DFT results

Formula  Symmetry  Theory  Volume [Å³/atom]
La<sub>2</sub>Co<sub>3</sub>Ru  C2/m, monoclinic  r²SCAN  18
Sb<sub>2</sub>Se<sub>2</sub>S  P-3m1, trigonal  r²SCAN+rVV10  27
KCu<sub>2</sub>Cl<sub>4</sub>F  P-1, triclinic  r²SCAN  22
VPd6Te2  I4mm  r²SCAN  18
Y<sub>6</sub>ZrO<sub>12</sub>  R-3, rhombohedral  r²SCAN  14
BiSc<sub>2</sub>Se<sub>5</sub>  R-3m, rhombohedral  r²SCAN+rVV10  26
BiTa<sub>2</sub>S<sub>7</sub>  P2<sub>1</sub>/m, monoclinic  r²SCAN+rVV10  21
Zn<sub>2</sub>Sb<sub>2</sub>S<sub>5</sub>  C2/c, monoclinic  r²SCAN+rVV10  22